{"formula": "amorphous InGaZnO4 of low density (4.75 g/cm³)", "case": "O atom (bonded to 1 In, 1 Ga and 1 Zn; 2.86 Å from the defect) at interstitial H (charge -1; as H on metal; nearest metals Ga at 1.6 Å, In at 2.2 Å, Zn at 3.5 Å, Zn at 3.8 Å and In at 4.0 Å)", "xc": "r²SCAN", "remark": "such values missed their lab check; a learned potential made the glass; usually not the lowest form at this charge", "quadrupole coupling C_Q of ¹⁷O [MHz]": 4.99, "field-gradient asymmetry η": 0.17}